Q: What does r²SCAN give for an O atom (bonded to 1 In, 1 Ga and 2 Zn; to 1 In, 1 Ga and 1 Zn without the defect; 3.23 Å from the defect) at an O vacancy holding one H (charge -1; as H on metal; the missing O was bonded to 1 In, 1 Ga and 1 Zn; nearest metals Zn at 1.9 Å, In at 2.2 Å, Ga at 2.4 Å, Ga at 3.0 Å and Ga at 3.4 Å) in a-InGaZnO (In:Ga:Zn = 2:1:1) (remark: not checked against measurements; a learned potential made the glass; metals trap two of the electrons, and in HSE06 such forms are almost never as stable as charge +1; includes a lasting rearrangement of the glass; without the cell's charged background, about 0.2 eV higher per unit of positive charge; with the core hole its sign may differ)?
A: The initial-state O 1s binding energy relative to the average for oxygen in the defect-free film is -0.47 eV and the initial-state O 1s core-level shift (CLS) from the same atom's binding energy in the pristine structure is 0.06 eV.

Q: What does r²SCAN give for an O atom (bonded to 2 In, 1 Ga and 1 Zn; 3.26 Å from the defect) (the lower in shift of 2 such) at an O vacancy holding two H (charge +2; as one H on metal and a hydroxyl; the missing O was bonded to 1 Ga and 3 Zn; nearest metals Zn at 1.8 Å, Zn at 1.9 Å, Zn at 2.7 Å, Ga at 3.1 Å and In at 3.4 Å) in a-InGaZnO$_{4}$ (remark: not checked against measurements; a learned potential made the glass; without the cell's charged background, about 0.2 eV higher per unit of positive charge; with the core hole its sign may differ)?
A: The initial-state O 1s binding energy relative to the average for oxygen in the defect-free film is 0.08 eV and the initial-state O 1s core-level shift (CLS) from the same atom's binding energy in the pristine structure is -0.03 eV.

Q: What does r²SCAN give for an O atom (bonded to 1 In, 1 Ga and 2 Zn; 3.80 Å from the defect) at interstitial H (charge +1; as a hydroxyl; nearest metals Ga at 2.5 Å, In at 2.5 Å, In at 2.6 Å, Ga at 2.7 Å and In at 2.8 Å) in amorphous In-Ga-Zn oxide (In:Ga:Zn = 4:2:3) (remark: not checked against measurements; a learned potential made the glass; without the cell's charged background, about 0.2 eV higher per unit of positive charge; with the core hole its sign may differ)?
A: The initial-state O 1s binding energy relative to the average for oxygen in the defect-free film is 0.14 eV and the initial-state O 1s core-level shift (CLS) from the same atom's binding energy in the pristine structure is 0.05 eV.

Q: What does r²SCAN give for an O atom (neighbours Zn at 2.08 Å (which has 4 O), In at 2.11 Å (5 O), In at 2.23 Å (6 O), In at 2.25 Å (5 O)) in a-In-Zn-O (cation ratio In:Zn = 1:1) (defect-free, quenched sample 2) (remark: not checked against measurements; a learned potential made the glass)?
A: The initial-state O 1s binding energy relative to the average for oxygen in the defect-free film is 0.41 eV.

Task: estimate the r²SCAN result for an O atom (bonded to 1 In and 2 Ga; 3.37 Å from the defect) at an O vacancy (charge 0; the missing O was bonded to 4 Ga; nearest metals Ga at 1.3 Å, Ga at 1.6 Å, Ga at 2.3 Å, Ga at 2.3 Å and Ga at 3.4 Å) in amorphous In-Ga oxide (In:Ga = 1:5) (remark: not checked against measurements; a learned potential made the glass; with the core hole its sign may differ).
Answer: initial-state O 1s binding energy relative to the average for oxygen in the defect-free film 0.48 eV and initial-state O 1s core-level shift (CLS) from the same atom's binding energy in the pristine structure 0.17 eV

Q: What does r²SCAN give for an O atom (bonded to 3 In and 1 Ga; 3.19 Å from the defect) at interstitial H (charge -1; as H on metal; nearest metals In at 1.7 Å, In at 2.1 Å, In at 3.1 Å, Ga at 3.2 Å and Ga at 3.4 Å) in amorphous In-Ga-Zn oxide (In:Ga:Zn = 4:1:1) (remark: not checked against measurements; a learned potential made the glass; usually not the lowest form at this charge; without the cell's charged background, about 0.2 eV higher per unit of positive charge; with the core hole its sign may differ)?
A: The initial-state O 1s binding energy relative to the average for oxygen in the defect-free film is 0.14 eV and the initial-state O 1s core-level shift (CLS) from the same atom's binding energy in the pristine structure is 0.09 eV.

Q: What does r²SCAN give for an O atom (bonded to 3 Zn; to 4 Zn without the defect; 3.32 Å from the defect) at an O vacancy (charge 0; the missing O was bonded to 2 In and 2 Zn; nearest metals In at 1.7 Å, Zn at 2.3 Å, In at 2.5 Å, Zn at 2.6 Å and Zn at 3.1 Å) in amorphous In-Zn oxide (In:Zn = 1:3) (remark: not checked against measurements; a learned potential made the glass; it may ionize in a larger cell; includes a lasting rearrangement of the glass; with the core hole its sign may differ)?
A: The initial-state O 1s binding energy relative to the average for oxygen in the defect-free film is -0.48 eV and the initial-state O 1s core-level shift (CLS) from the same atom's binding energy in the pristine structure is -0.18 eV.

Task: estimate the r²SCAN result for an O atom (bonded to 3 In; to 3 In and 1 Zn without the defect; 3.13 Å from the defect) at interstitial H (charge +1; as a hydroxyl; nearest metals Zn at 2.4 Å, Zn at 2.6 Å, Zn at 2.6 Å, In at 2.7 Å and Zn at 2.8 Å) in a-In-Zn-O (cation ratio In:Zn = 1:2) (remark: not checked against measurements; a learned potential made the glass; without the cell's charged background, about 0.2 eV higher per unit of positive charge; with the core hole its sign may differ).
Answer: initial-state O 1s binding energy relative to the average for oxygen in the defect-free film -0.18 eV and initial-state O 1s core-level shift (CLS) from the same atom's binding energy in the pristine structure -0.29 eV

Q: What does r²SCAN give for an O atom (bonded to 1 Ga and 3 Zn; to 1 Ga and 2 Zn without the defect; 3.77 Å from the defect) at an O vacancy (charge 0; the missing O was bonded to 1 Ga and 3 Zn; nearest metals Zn at 1.4 Å, Ga at 1.6 Å, Zn at 2.0 Å, Zn at 2.0 Å and Ga at 3.1 Å) in a-InGaZnO (In:Ga:Zn = 1:3:2) (remark: not checked against measurements; a learned potential made the glass; with the core hole its sign may differ)?
A: The initial-state O 1s binding energy relative to the average for oxygen in the defect-free film is -0.14 eV and the initial-state O 1s core-level shift (CLS) from the same atom's binding energy in the pristine structure is 0.14 eV.

Q: What does r²SCAN give for an O atom (bonded to 3 Ga; 3.15 Å from the defect) at an O vacancy (charge 0; the missing O was bonded to 3 Ga; nearest metals Ga at 1.7 Å, Ga at 1.9 Å, Ga at 3.1 Å, Ga at 3.2 Å and Ga at 3.7 Å) in amorphous Ga2O3 (remark: not checked against measurements; a learned potential made the glass; includes a lasting rearrangement of the glass; with the core hole its sign may differ)?
A: The initial-state O 1s binding energy relative to the average for oxygen in the defect-free film is 1.02 eV and the initial-state O 1s core-level shift (CLS) from the same atom's binding energy in the pristine structure is 0.11 eV.

Task: estimate the r²SCAN result for an O atom (bonded to 3 Zn; to 4 Zn without the defect; 3.51 Å from the defect) at an O vacancy holding two H (charge 0; as two H on metals; the missing O was bonded to 3 In and 1 Zn; nearest metals In at 2.1 Å, Zn at 2.3 Å, In at 2.5 Å, In at 2.6 Å and Zn at 3.4 Å) in a-InGaZnO (In:Ga:Zn = 1:1:2) (remark: not checked against measurements; a learned potential made the glass; includes a lasting rearrangement of the glass; with the core hole its sign may differ).
Answer: initial-state O 1s binding energy relative to the average for oxygen in the defect-free film -0.23 eV and initial-state O 1s core-level shift (CLS) from the same atom's binding energy in the pristine structure -0.19 eV

Q: What does r²SCAN give for an O atom (bonded to 1 In and 2 Ga; 3.50 Å from the defect) at an O vacancy (charge 0; the missing O was bonded to 2 In and 1 Ga; nearest metals In at 1.7 Å, In at 1.9 Å, Ga at 2.3 Å, In at 3.3 Å and In at 3.7 Å) in a-InGaZnO (In:Ga:Zn = 3:1:2) (remark: not checked against measurements; a learned potential made the glass; it may ionize in a larger cell; with the core hole its sign may differ)?
A: The initial-state O 1s binding energy relative to the average for oxygen in the defect-free film is 0.54 eV and the initial-state O 1s core-level shift (CLS) from the same atom's binding energy in the pristine structure is -0.01 eV.

Q: What does r²SCAN give for an O atom (bonded to 2 Ga and 1 Zn; 2.44 Å from the defect) at interstitial H (charge -1; as H on metal; nearest metals Ga at 1.6 Å, Ga at 1.9 Å, Ga at 2.6 Å, Zn at 2.7 Å and Zn at 3.2 Å) in a-Ga-Zn-O (cation ratio Ga:Zn = 2:1) (remark: not checked against measurements; a learned potential made the glass; usually not the lowest form at this charge; without the cell's charged background, about 0.2 eV higher per unit of positive charge; with the core hole its sign may differ)?
A: The initial-state O 1s binding energy relative to the average for oxygen in the defect-free film is 0.29 eV and the initial-state O 1s core-level shift (CLS) from the same atom's binding energy in the pristine structure is 0.04 eV.

Q: What does r²SCAN give for an O atom (bonded to 4 Ga; 3.18 Å from the defect) at an O vacancy holding one H (charge +1; as H on metal; the missing O was bonded to 3 Ga; nearest metals Ga at 1.8 Å, Ga at 2.0 Å, Ga at 2.2 Å, Ga at 3.1 Å and Zn at 3.1 Å) in a-InGaZnO (In:Ga:Zn = 1:4:1) (remark: not checked against measurements; a learned potential made the glass; without the cell's charged background, about 0.2 eV higher per unit of positive charge; with the core hole its sign may differ)?
A: The initial-state O 1s binding energy relative to the average for oxygen in the defect-free film is 0.09 eV and the initial-state O 1s core-level shift (CLS) from the same atom's binding energy in the pristine structure is -0.02 eV.

Q: What does r²SCAN give for an O atom (bonded to 3 Ga; 3.16 Å from the defect) at interstitial H (charge -1; as H on metal; nearest metals Ga at 1.7 Å, Ga at 2.0 Å, Ga at 2.5 Å, Zn at 2.9 Å and Ga at 3.1 Å) in a-Ga-Zn-O (cation ratio Ga:Zn = 5:1) (remark: not checked against measurements; a learned potential made the glass; usually not the lowest form at this charge; without the cell's charged background, about 0.2 eV higher per unit of positive charge; with the core hole its sign may differ)?
A: The initial-state O 1s binding energy relative to the average for oxygen in the defect-free film is 0.04 eV and the initial-state O 1s core-level shift (CLS) from the same atom's binding energy in the pristine structure is -0.09 eV.

Q: What does r²SCAN give for an O atom (bonded to 1 Ga and 3 Zn; to 4 Zn without the defect; 2.61 Å from the defect) at interstitial H (charge -1; as H on metal; nearest metals Zn at 1.7 Å, Zn at 1.9 Å, Zn at 2.3 Å, Zn at 2.8 Å and Zn at 3.0 Å) in a-Ga-Zn-O (cation ratio Ga:Zn = 1:1) (remark: not checked against measurements; a learned potential made the glass; usually not the lowest form at this charge; includes a lasting rearrangement of the glass; without the cell's charged background, about 0.2 eV higher per unit of positive charge; with the core hole its sign may differ)?
A: The initial-state O 1s binding energy relative to the average for oxygen in the defect-free film is -0.41 eV and the initial-state O 1s core-level shift (CLS) from the same atom's binding energy in the pristine structure is -0.20 eV.

Q: What does r²SCAN give for an O atom (bonded to 2 In and 1 Ga; 3.74 Å from the defect) at interstitial H (charge +1; as a hydroxyl; nearest metals Ga at 2.4 Å, In at 2.5 Å, Ga at 2.7 Å, Ga at 2.8 Å and In at 3.2 Å) in a-InGaZnO (In:Ga:Zn = 2:2:1) (remark: not checked against measurements; a learned potential made the glass; without the cell's charged background, about 0.2 eV higher per unit of positive charge; with the core hole its sign may differ)?
A: The initial-state O 1s binding energy relative to the average for oxygen in the defect-free film is 0.34 eV and the initial-state O 1s core-level shift (CLS) from the same atom's binding energy in the pristine structure is 0.06 eV.

Task: estimate the r²SCAN result for an O atom (bonded to 2 In and 2 Zn; 3.58 Å from the defect) at an O vacancy (charge 0; the missing O was bonded to 1 In and 3 Zn; nearest metals In at 1.2 Å, Zn at 2.0 Å, Zn at 2.4 Å, Zn at 2.8 Å and Zn at 3.3 Å) in amorphous In-Ga-Zn oxide (In:Ga:Zn = 3:1:1) (remark: not checked against measurements; a learned potential made the glass; with the core hole its sign may differ).
Answer: initial-state O 1s binding energy relative to the average for oxygen in the defect-free film -0.06 eV and initial-state O 1s core-level shift (CLS) from the same atom's binding energy in the pristine structure -0.09 eV

Task: estimate the r²SCAN result for an O atom (bonded to 2 In and 1 Ga; 3.67 Å from the defect) at interstitial H (charge +1; as a hydroxyl; nearest metals In at 2.3 Å, Zn at 2.5 Å, In at 2.6 Å, Zn at 3.0 Å and In at 3.1 Å) in amorphous In-Ga-Zn oxide (In:Ga:Zn = 2:1:3) (remark: not checked against measurements; a learned potential made the glass; without the cell's charged background, about 0.2 eV higher per unit of positive charge; with the core hole its sign may differ).
Answer: initial-state O 1s binding energy relative to the average for oxygen in the defect-free film -0.42 eV and initial-state O 1s core-level shift (CLS) from the same atom's binding energy in the pristine structure 0.00 eV

Q: What does r²SCAN give for an O atom (bonded to 3 In and 1 Ga; 2.69 Å from the defect) at an O vacancy (charge +2; the missing O was bonded to 1 In and 2 Ga; nearest metals Ga at 2.3 Å, Ga at 2.4 Å, In at 2.4 Å, Ga at 3.1 Å and Ga at 3.1 Å) in a-In-Ga-O (cation ratio In:Ga = 2:1) (remark: not checked against measurements; a learned potential made the glass; the structure isn't a minimum in HSE06; includes a lasting rearrangement of the glass; without the cell's charged background, about 0.2 eV higher per unit of positive charge; with the core hole its sign may differ)?
A: The initial-state O 1s binding energy relative to the average for oxygen in the defect-free film is 0.26 eV and the initial-state O 1s core-level shift (CLS) from the same atom's binding energy in the pristine structure is 0.02 eV.

Task: estimate the r²SCAN result for an O atom (bonded to 4 In; 2.86 Å from the defect) at interstitial H (charge +1; as a hydroxyl; nearest metals In at 2.6 Å, In at 2.6 Å, In at 2.7 Å, In at 2.8 Å and Zn at 3.5 Å) in a-InGaZnO (In:Ga:Zn = 5:1:6) (remark: not checked against measurements; a learned potential made the glass; includes a lasting rearrangement of the glass; without the cell's charged background, about 0.2 eV higher per unit of positive charge; with the core hole its sign may differ).
Answer: initial-state O 1s binding energy relative to the average for oxygen in the defect-free film 0.09 eV and initial-state O 1s core-level shift (CLS) from the same atom's binding energy in the pristine structure 0.08 eV

Q: What does r²SCAN give for an O atom (bonded to 3 Ga; 2.48 Å from the defect) at interstitial H (charge -1; as H on metal; nearest metals Ga at 1.5 Å, Ga at 2.7 Å, In at 2.8 Å, Ga at 3.0 Å and Ga at 3.0 Å) in a-InGaZnO (In:Ga:Zn = 1:2:1) (remark: not checked against measurements; a learned potential made the glass; usually not the lowest form at this charge; includes a lasting rearrangement of the glass; without the cell's charged background, about 0.2 eV higher per unit of positive charge; with the core hole its sign may differ)?
A: The initial-state O 1s binding energy relative to the average for oxygen in the defect-free film is 0.32 eV and the initial-state O 1s core-level shift (CLS) from the same atom's binding energy in the pristine structure is -0.01 eV.

Task: estimate the r²SCAN result for an O atom (bonded to 2 In and 2 Zn; 3.26 Å from the defect) at an O vacancy holding two H (charge 0; as two H on metals; the missing O was bonded to 2 In and 1 Zn; nearest metals In at 2.1 Å, In at 2.1 Å, Zn at 2.2 Å, In at 3.2 Å and Zn at 3.2 Å) in a-InGaZnO (In:Ga:Zn = 5:1:3) (remark: not checked against measurements; a learned potential made the glass; with the core hole its sign may differ).
Answer: initial-state O 1s binding energy relative to the average for oxygen in the defect-free film -0.47 eV and initial-state O 1s core-level shift (CLS) from the same atom's binding energy in the pristine structure -0.06 eV

Task: estimate the r²SCAN result for an O atom (bonded to 3 Zn; 2.93 Å from the defect) at an O vacancy (charge 0; the missing O was bonded to 4 Zn; nearest metals Zn at 1.6 Å, Zn at 1.7 Å, Zn at 1.8 Å, Zn at 1.9 Å and Zn at 2.7 Å) in a-InGaZnO (In:Ga:Zn = 1:3:6) (remark: not checked against measurements; a learned potential made the glass; with the core hole its sign may differ).
Answer: initial-state O 1s binding energy relative to the average for oxygen in the defect-free film -0.23 eV and initial-state O 1s core-level shift (CLS) from the same atom's binding energy in the pristine structure 0.06 eV

Q: What does r²SCAN give for an O atom (bonded to 1 Ga and 3 Zn; 3.58 Å from the defect) at an O vacancy holding one H (charge +1; as H on metal; the missing O was bonded to 4 Zn; nearest metals Zn at 1.8 Å, Zn at 2.0 Å, Zn at 2.5 Å, Zn at 3.0 Å and Ga at 3.0 Å) in a-Ga-Zn-O (cation ratio Ga:Zn = 1:2) (remark: not checked against measurements; a learned potential made the glass; without the cell's charged background, about 0.2 eV higher per unit of positive charge; with the core hole its sign may differ)?
A: The initial-state O 1s binding energy relative to the average for oxygen in the defect-free film is 0.27 eV and the initial-state O 1s core-level shift (CLS) from the same atom's binding energy in the pristine structure is -0.06 eV.

Task: estimate the r²SCAN result for an O atom (bonded to 2 In and 1 Ga; 3.66 Å from the defect) at interstitial H (charge +1; as a hydroxyl; nearest metals Ga at 2.5 Å, Ga at 2.6 Å, In at 2.7 Å, In at 3.0 Å and In at 3.0 Å) in a-In-Ga-O (cation ratio In:Ga = 1:1) (remark: not checked against measurements; a learned potential made the glass; without the cell's charged background, about 0.2 eV higher per unit of positive charge; with the core hole its sign may differ).
Answer: initial-state O 1s binding energy relative to the average for oxygen in the defect-free film -0.43 eV and initial-state O 1s core-level shift (CLS) from the same atom's binding energy in the pristine structure 0.39 eV

Q: What does r²SCAN give for an O atom (neighbours Zn at 2.01 Å (which has 4 O), In at 2.15 Å (5 O), In at 2.16 Å (6 O), Zn at 2.18 Å (5 O)) in a-InGaZnO (In:Ga:Zn = 1:1:4) (defect-free, quenched sample 2) (remark: not checked against measurements; a learned potential made the glass)?
A: The initial-state O 1s binding energy relative to the average for oxygen in the defect-free film is -0.37 eV.

Task: estimate the r²SCAN result for an O atom (bonded to 2 Ga and 2 Zn; 3.46 Å from the defect) at an O vacancy (charge +2; the missing O was bonded to 1 Ga and 2 Zn; nearest metals Zn at 2.0 Å, Ga at 2.0 Å, Zn at 2.5 Å, Zn at 3.2 Å and Ga at 3.2 Å) in a-Ga-Zn-O (cation ratio Ga:Zn = 1:5) (remark: not checked against measurements; a learned potential made the glass; without the cell's charged background, about 0.2 eV higher per unit of positive charge; with the core hole its sign may differ).
Answer: initial-state O 1s binding energy relative to the average for oxygen in the defect-free film 0.60 eV and initial-state O 1s core-level shift (CLS) from the same atom's binding energy in the pristine structure 0.15 eV